cubic Sr₂ZrAlO₆ [Fm3̄m], neutral Zr_Sr center, 30-atom host supercell
functional: r2SCAN
mean outward shift of the defect site's first shell of neighbours: -0.112 Å
largest shift of a host atom: 0.656 Å

rhombohedral Hf₂CSn [R3̄m], neutral V_C center, 28-atom host supercell
functional: r2SCAN
mean outward shift of the defect site's first shell of neighbours: 0.025 Å
largest shift of a host atom: 0.031 Å

tetragonal Hf₃ZrO₈ [P4̄2m], neutral V_O center (4-fold site), 24-atom host supercell
functional: HSE06
remark: doubtful: the result may have an error that comes from the set-up or the analysis
mean outward shift of the defect site's first shell of neighbours: -0.066 Å

rhombohedral In₃Ga₄P₃As₄ [R3m], neutral V_In center (next to 4 P), 42-atom host supercell
functional: r2SCAN
mean outward shift of the defect site's first shell of neighbours: -0.168 Å
largest shift of a host atom: 0.242 Å

monoclinic Ta₆Nb₅ [C2/m], neutral V_Ta center (site 3 of 3), 33-atom host supercell
functional: r2SCAN
mean outward shift of the defect site's first shell of neighbours: -0.117 Å
largest shift of a host atom: 0.155 Å

tetragonal Ge₅Si₇ [P4̄m2], neutral V_Si center (site 3 of 4), 48-atom host supercell
functional: r2SCAN
mean outward shift of the defect site's first shell of neighbours: -0.091 Å
largest shift of a host atom: 0.150 Å

rhombohedral Ti₂WTa₂C₅ [R3m], neutral V_C center (next to 3 Ti and 3 W), 40-atom host supercell
functional: r2SCAN
mean outward shift of the defect site's first shell of neighbours: 0.073 Å
largest shift of a host atom: 0.075 Å

cubic Ba₄SrSn₃O₁₂ [Im3̄m], neutral V_Ba center, 40-atom host supercell
functional: PBEsol
mean outward shift of the defect site's first shell of neighbours: 0.194 Å
largest shift of a host atom: 0.242 Å

monoclinic Al₂B₅N₇ [Cm], neutral V_Al center, 70-atom host supercell
functional: r²SCAN+rVV10
mean outward shift of the defect site's first shell of neighbours: 0.169 Å
largest shift of a host atom: 0.886 Å

cubic YScInAl [F4̄3m], neutral V_Y center, 32-atom host supercell
functional: r2SCAN
mean outward shift of the defect site's first shell of neighbours: -0.369 Å
largest shift of a host atom: 0.501 Å

orthorhombic Mg₃CdZn₂O₆ [C222], neutral V_Zn center, 48-atom host supercell
functional: r2SCAN
mean outward shift of the defect site's first shell of neighbours: 0.284 Å
largest shift of a host atom: 0.304 Å

Ba4Mg3Zn [P4/mmm], neutral Zn vacancy, 32-atom cell
functional: r2SCAN
mean outward shift of the defect site's first shell of neighbours: 0.064 Å
largest shift of a host atom: 0.064 Å